Relaxed structures from a DFT study of interstitial In near the interface of amorphous HfO2 on amorphous In3GaZn2O8

They can include metastable forms and reference structures, such as a clean host or a free molecule. Learned potentials proposed many of the starting structures, and made any amorphous part.

A periodic cell (Ga10Hf40In31O160Zn20, charge +2, net moment 1 μB), relaxed in HSE06:
261
Lattice="11 0 0 0 11 0 0 0 26.6804" pbc="T T T"
O 4.348 5.774 0.332
In 1.722 9.246 0.285
O 5.058 0.015 0.539
O 3.48 8.282 0.728
Ga 0.833 4.072 0.754
O 10.513 5.391 0.915
In 9.646 1.819 0.953
Zn 5.054 1.881 1.092
O 0.413 7.78 1.129
O 7.018 5.309 1.426
Zn 6.91 7.401 1.429
O 7.447 9.652 1.472
O 8.866 7.351 1.588
In 9.629 9.395 1.799
O 0.593 2.592 1.913
O 0.712 10.201 1.929
In 1.888 0.938 1.966
O 1.939 5.052 1.981
In 4.84 9.513 1.97
In 3.657 6.516 2.105
Zn 7.216 0.405 2.261
In 8.89 5.266 2.326
O 3.551 2.154 2.418
Zn 5.927 4.124 2.433
Ga 0.734 6.451 2.408
O 9.242 0.408 2.479
O 6.422 2.27 2.506
O 9.161 3.208 2.757
O 5.375 7.622 2.766
O 3.115 10.405 2.958
Zn 3.01 3.807 3.278
O 2.123 7.336 3.287
O 4.593 5.027 3.447
O 5.78 10.697 3.546
O 10.501 5.927 3.661
In 1.556 9.229 3.736
Zn 4.245 0.868 3.81
Zn 7.768 2.401 3.928
O 10.273 9.09 3.899
In 10.975 3.389 3.977
O 7.894 5.631 4.214
O 0.654 1.31 4.292
In 9.958 0.117 4.512
In 5.75 6.566 4.64
In 9.227 7.378 4.645
O 1.836 3.928 4.79
O 8.019 0.652 4.925
O 7.262 8.065 4.916
In 6.626 9.919 5.308
O 3.484 1.371 5.46
O 7.05 3.062 5.632
O 9.77 3.647 5.641
O 3.84 6.87 5.749
Ga 8.067 4.631 5.798
O 1.862 9.182 5.802
In 1.523 1.282 6.216
In 2.583 5.233 6.211
O 6.276 5.431 6.29
O 4.729 9.712 6.341
O 10.687 0.056 6.528
O 9.882 7.938 6.526
Ga 3.385 8.434 6.575
Ga 4.245 0.431 6.846
Zn 5.467 3.547 6.784
In 7.626 1.424 6.893
Zn 0.291 9.185 6.948
O 7.435 10.368 7.186
O 5.57 1.556 7.402
O 8.752 5.333 7.404
O 0.973 5.486 7.449
O 3.799 4.169 7.457
In 10.488 3.97 7.654
O 2.711 0.385 7.838
O 0.807 2.297 7.929
Ga 9.096 7.072 7.889
O 9.027 2.272 8.099
Zn 6.434 5.992 8.074
O 2.948 8.107 8.399
In 10.315 0.566 8.559
O 7.491 7.582 8.689
O 6.351 4.039 8.806
O 0.52 9.729 8.867
Zn 1.313 6.601 8.978
In 7.018 9.739 9.07
O 10.328 6.996 9.254
Zn 5.388 1.293 9.399
Zn 2.085 2.038 9.374
In 2.627 9.977 9.416
In 4.332 4.407 9.476
O 4.9 10.375 9.581
O 5.269 6.378 9.657
O 9.069 10.01 9.706
O 7.246 1.123 9.794
In 7.97 3.262 9.774
O 9.926 4.227 9.791
O 3.974 2.435 9.904
O 2.672 5.568 10.156
Ga 10.519 8.762 10.242
In 3.65 7.373 10.433
O 10.417 1.198 10.514
O 2.273 0.498 10.738
O 1.265 7.803 10.703
Ga 9.754 5.9 10.767
In 6.921 7.095 10.832
O 6.597 9.1 11.09
O 1.618 2.986 11.169
O 7.957 5.351 11.249
In 8.566 0.465 11.264
O 9.136 7.67 11.3
O 3.47 9.077 11.512
In 10.594 3.048 11.57
Ga 5.078 10.078 11.555
O 8.498 2.639 11.764
Zn 0.731 0.375 11.868
In 3.526 1.896 11.938
In 2.048 4.807 12.046
O 10.855 9.634 12.036
O 4.021 4.001 12.143
O 10.857 5.22 12.135
O 5.353 0.829 12.265
O 5.35 6.736 12.437
In 1.375 8.271 12.735
In 9.148 8.718 13.076
O 8.088 10.554 13.06
O 10.707 1.47 13.173
Ga 4.981 5.1 13.175
Zn 7.944 5.587 13.191
O 2.177 6.397 13.444
O 2.54 0.958 13.549
O 5.186 9.762 13.616
In 8.127 2.781 13.815
O 6.543 4.288 13.788
O 1.181 3.84 13.918
O 10.669 7.508 13.884
Zn 5.813 7.942 13.925
O 7.729 7.401 13.979
Hf 6.319 0.343 14.222
O 9.234 4.538 14.328
Zn 3.354 10.34 14.33
Hf 0.145 5.603 14.353
O 2.275 8.726 14.61
Hf 1.131 1.988 14.684
Zn 9.796 0.51 14.794
O 4.343 5.3 14.927
O 5.239 1.986 15.092
O 8.039 0.339 15.448
Hf 3.098 6.976 15.364
O 0.494 10.888 15.4
O 10.323 2.385 15.617
Zn 8.347 6.802 15.722
O 4.902 7.931 15.664
Hf 5.743 3.99 15.808
O 1.536 5.805 15.939
O 5.743 10.747 16.127
O 2.42 2.374 16.217
O 7.545 2.871 16.206
O 10.05 5.937 16.188
O 3.095 10.727 16.281
O 6.91 5.505 16.428
Hf 9.336 3.924 16.513
Hf 1.387 9.723 16.733
Hf 4.311 1.24 16.814
O 7.647 8.027 17.038
O 2.443 7.844 17.233
Hf 5.777 8.956 17.187
Hf 7.807 0.975 17.339
O 4.601 3.475 17.34
O 10.767 8.294 17.407
O 0.148 4.11 17.614
Hf 0.676 6.449 17.706
O 9.479 10.743 17.7
Hf 2.048 3.344 17.91
O 5.95 1.343 18.244
O 9.238 2.158 18.231
O 8.638 4.708 18.22
Hf 7.052 6.055 18.4
O 5.323 7.415 18.445
Hf 9.035 8.863 18.38
O 4.495 9.91 18.532
O 7.206 10.089 18.49
O 1.294 10.685 18.492
O 3.376 1.896 18.661
O 2.188 5.199 18.743
O 0.92 2.159 19.125
Hf 10.505 0.606 19.254
O 5.982 4.808 19.345
Hf 5.236 2.998 19.474
Hf 10.072 3.715 19.48
O 10.697 5.891 19.519
O 8.35 7.229 19.501
Hf 3.657 8.173 19.47
O 1.533 7.737 19.747
O 10.03 9.528 20.01
Hf 5.899 10.709 20.039
Hf 2.509 0.701 20.101
O 6.833 2.432 20.5
O 4.527 1.055 20.712
O 9.845 1.974 20.706
O 8.704 4.53 20.729
Hf 1.547 5.799 20.672
O 3.648 6.57 20.688
O 2.725 9.74 20.762
O 5.073 9.042 20.915
O 0.648 0.212 21.011
O 0.493 4.015 21.054
O 4.316 3.697 21.171
Hf 9.307 6.366 21.167
Hf 0.718 9.097 21.212
O 7.33 10.629 21.372
O 2.312 1.943 21.724
O 0.124 7.003 21.879
Hf 7.49 3.487 22
Hf 0.331 2.157 22.108
O 8.047 7.624 22.106
Hf 4.41 5.502 22.272
O 6.427 5.212 22.401
O 2.269 5.648 22.558
Hf 3.908 9.154 22.636
Hf 4.162 2.159 22.68
Hf 8.222 9.536 22.678
O 1.973 8.576 22.833
O 10.238 9.41 22.801
O 4.219 0.051 23.128
O 8.881 5.381 23.078
O 6.205 2.36 23.254
O 8.903 2.63 23.273
O 4.81 7.386 23.282
O 0.606 0.688 23.73
O 4.045 4.049 23.654
O 0.441 3.258 23.828
Hf 7.282 6.593 23.817
Hf 1.362 6.88 23.851
O 7.3 8.651 24.273
O 8.632 10.923 24.252
O 3.218 1.829 24.576
Hf 9.729 4.22 24.558
Hf 7.545 1.704 24.682
Hf 10.526 10.252 24.702
O 6.147 0.2 24.948
O 10.945 5.919 24.915
O 3.763 9.211 24.853
O 5.766 5.812 25.002
O 2.822 6.316 25.057
Hf 4.14 0.126 25.284
Hf 1.182 1.902 25.277
O 0.606 8.513 25.252
O 8.045 3.512 25.481
O 8.43 6.246 25.491
Hf 3.853 4.34 25.621
Hf 4.505 7.398 25.604
Hf 7.309 9.894 26.083
O 10.863 0.567 26.206
O 10.598 3.121 26.206
O 9.313 9.152 26.22
O 2.166 3.516 26.287
Zn 6.765 4.687 26.304
O 5.276 3.188 26.398
Hf 10.04 7.115 26.37
O 2.39 0.296 26.523
O 7.959 0.964 26.637
O 6.056 8.306 26.56

A periodic cell (Ga10Hf40In31O160Zn20, charge +1), relaxed in HSE06:
261
Lattice="11 0 0 0 11 0 0 0 26.6804" pbc="T T T"
O 4.354 5.77 0.327
In 1.726 9.243 0.276
O 5.061 0.012 0.533
Ga 0.839 4.07 0.749
O 3.482 8.278 0.725
O 10.52 5.39 0.912
In 9.648 1.817 0.951
Zn 5.069 1.876 1.09
O 0.417 7.779 1.124
O 7.028 5.308 1.427
Zn 6.919 7.402 1.423
O 7.451 9.65 1.47
O 8.873 7.349 1.582
In 9.638 9.392 1.795
O 0.607 2.59 1.911
O 0.725 10.196 1.925
In 1.898 0.933 1.965
O 1.948 5.052 1.971
In 4.85 9.51 1.963
In 3.667 6.514 2.1
Zn 7.23 0.401 2.269
In 8.902 5.264 2.327
O 3.564 2.147 2.417
Zn 5.941 4.121 2.435
Ga 0.744 6.452 2.399
O 9.256 0.403 2.476
O 6.436 2.269 2.506
O 9.175 3.205 2.753
O 5.384 7.62 2.758
O 3.127 10.401 2.954
Zn 3.025 3.804 3.267
O 2.133 7.333 3.279
O 4.605 5.026 3.44
O 5.79 10.694 3.54
O 10.513 5.935 3.654
In 1.569 9.225 3.737
Zn 4.252 0.86 3.817
Zn 7.783 2.405 3.933
O 10.287 9.09 3.892
In 10.999 3.379 3.974
O 7.912 5.626 4.211
O 0.674 1.3 4.29
In 9.973 0.112 4.516
In 5.768 6.569 4.633
In 9.244 7.378 4.647
O 1.856 3.94 4.776
O 8.034 0.655 4.915
O 7.28 8.071 4.88
In 6.636 9.916 5.303
O 3.505 1.358 5.469
O 7.085 3.064 5.642
O 9.809 3.668 5.634
O 3.865 6.883 5.731
Ga 8.096 4.636 5.803
O 1.88 9.18 5.796
In 1.547 1.257 6.223
In 2.614 5.244 6.195
O 6.303 5.445 6.283
O 4.746 9.709 6.337
O 10.707 0.048 6.527
O 9.902 7.944 6.519
Ga 3.401 8.433 6.59
Zn 5.502 3.548 6.795
Ga 4.266 0.423 6.867
In 7.645 1.406 6.902
Zn 0.322 9.176 6.96
O 7.466 10.349 7.165
O 5.592 1.555 7.401
O 3.827 4.181 7.441
O 8.787 5.341 7.399
O 1.023 5.521 7.446
In 10.553 3.997 7.641
O 2.728 0.36 7.845
O 0.846 2.304 7.914
Ga 9.131 7.08 7.896
O 9.07 2.275 8.066
Zn 6.436 6.029 8.06
O 2.967 8.085 8.399
In 10.348 0.557 8.561
O 7.52 7.595 8.68
O 6.369 4.048 8.764
O 0.56 9.724 8.866
Zn 1.401 6.663 8.97
In 7.047 9.777 9.075
O 10.38 7.018 9.242
Zn 5.416 1.307 9.424
Zn 2.111 2.023 9.376
In 2.671 9.942 9.446
In 4.345 4.426 9.461
O 4.926 10.384 9.563
O 7.282 1.048 9.719
In 8.023 3.302 9.677
O 9.988 4.265 9.747
O 5.298 6.385 9.656
O 9.108 10.007 9.702
O 4.003 2.458 9.903
O 2.707 5.584 10.182
Ga 10.556 8.772 10.25
O 10.47 1.18 10.505
In 3.726 7.333 10.603
O 2.308 0.505 10.73
Ga 9.795 5.915 10.749
O 1.295 7.816 10.729
In 6.965 7.112 10.813
O 6.61 9.1 11.091
O 1.636 2.993 11.154
O 7.986 5.375 11.232
In 8.595 0.488 11.254
O 9.174 7.68 11.291
In 10.612 3.048 11.547
O 3.493 9.122 11.505
O 8.53 2.679 11.588
Ga 5.106 10.111 11.554
Zn 0.776 0.375 11.884
In 3.544 1.904 11.947
In 2.044 4.803 12.06
O 10.865 5.22 12.133
O 10.877 9.642 12.05
O 5.379 0.859 12.222
O 4.011 4.006 12.183
O 5.238 6.782 12.4
In 1.351 8.263 12.769
In 9.153 8.719 13.078
O 8.136 10.55 13.053
O 10.726 1.494 13.151
Ga 4.923 5.154 13.212
Zn 7.972 5.569 13.184
O 2.208 6.409 13.443
O 2.538 0.946 13.543
In 7.941 2.724 13.611
O 5.21 9.809 13.606
O 6.5 4.389 13.785
O 1.181 3.837 13.922
O 7.702 7.398 13.945
O 10.65 7.481 13.89
Zn 5.801 7.979 13.894
Hf 6.379 0.378 14.259
O 9.211 4.488 14.309
Zn 3.378 10.34 14.327
Hf 0.101 5.561 14.357
O 2.254 8.74 14.635
Zn 9.723 0.603 14.741
Hf 1.119 1.972 14.689
O 4.312 5.307 14.978
O 5.202 1.984 15.101
Hf 3.082 6.975 15.382
O 0.441 10.897 15.39
O 8.041 0.215 15.524
O 4.89 7.952 15.64
O 10.362 2.385 15.673
Zn 8.32 6.792 15.694
Hf 5.752 3.951 15.802
O 1.502 5.806 15.93
O 2.415 2.38 16.22
O 10.009 5.91 16.182
O 5.727 10.77 16.164
O 3.066 10.736 16.278
O 7.471 2.822 16.382
O 6.936 5.466 16.415
Hf 9.268 3.875 16.483
Hf 1.353 9.734 16.702
Hf 4.295 1.237 16.823
O 7.631 8 17.038
Hf 5.767 8.949 17.18
O 2.431 7.836 17.251
Hf 7.777 0.948 17.365
O 4.618 3.46 17.351
O 10.745 8.276 17.397
O 0.114 4.113 17.617
Hf 0.632 6.423 17.688
O 9.465 10.72 17.737
Hf 2.007 3.336 17.906
O 8.634 4.694 18.227
O 5.912 1.294 18.302
O 9.239 2.123 18.261
Hf 7.05 6.033 18.385
O 5.297 7.398 18.421
Hf 9.02 8.845 18.38
O 4.469 9.89 18.53
O 7.184 10.048 18.507
O 1.275 10.68 18.486
O 3.351 1.905 18.67
O 2.164 5.192 18.736
O 0.899 2.153 19.136
Hf 10.488 0.595 19.262
O 5.973 4.808 19.355
Hf 3.627 8.157 19.437
Hf 5.225 2.993 19.465
Hf 10.049 3.701 19.468
O 10.679 5.89 19.526
O 8.327 7.21 19.504
O 1.513 7.731 19.76
O 10.013 9.493 20.028
Hf 5.875 10.695 20.033
Hf 2.493 0.693 20.094
O 6.82 2.435 20.509
O 4.507 1.045 20.72
O 9.828 1.965 20.726
O 8.699 4.523 20.74
Hf 1.532 5.792 20.663
O 3.633 6.558 20.674
O 2.713 9.732 20.758
O 5.057 9.023 20.908
O 0.637 0.202 21.017
O 0.482 4.009 21.054
O 4.303 3.689 21.168
Hf 9.298 6.361 21.158
Hf 0.707 9.087 21.209
O 7.308 10.625 21.375
O 2.303 1.935 21.724
O 0.113 6.992 21.891
Hf 7.481 3.485 22
Hf 0.324 2.158 22.1
O 8.04 7.622 22.107
Hf 4.401 5.495 22.252
O 6.418 5.211 22.401
O 2.264 5.641 22.553
Hf 3.9 9.146 22.619
Hf 4.154 2.151 22.668
Hf 8.213 9.536 22.672
O 1.966 8.569 22.835
O 10.229 9.406 22.809
O 4.215 0.04 23.126
O 8.873 5.379 23.086
O 6.196 2.359 23.262
O 8.892 2.629 23.284
O 4.799 7.38 23.28
O 4.04 4.047 23.646
O 0.602 0.683 23.732
O 0.433 3.253 23.829
Hf 7.278 6.591 23.812
Hf 1.358 6.873 23.841
O 7.293 8.652 24.271
O 8.625 10.922 24.254
O 3.215 1.823 24.57
Hf 9.724 4.216 24.557
Hf 7.538 1.707 24.685
Hf 10.52 10.25 24.699
O 6.145 0.197 24.947
O 10.943 5.914 24.914
O 3.755 9.207 24.854
O 5.766 5.809 25
O 2.819 6.311 25.057
Hf 4.138 0.12 25.275
Hf 1.18 1.898 25.273
O 0.601 8.509 25.25
O 8.047 3.509 25.495
O 8.425 6.252 25.493
Hf 3.856 4.337 25.611
Hf 4.502 7.395 25.595
Hf 7.308 9.893 26.08
O 10.862 0.565 26.207
O 10.601 3.118 26.209
O 9.312 9.15 26.218
O 2.17 3.513 26.28
Zn 6.766 4.692 26.305
O 5.279 3.183 26.393
Hf 10.041 7.114 26.365
O 2.392 0.294 26.52
O 7.956 0.962 26.64
O 6.053 8.305 26.559
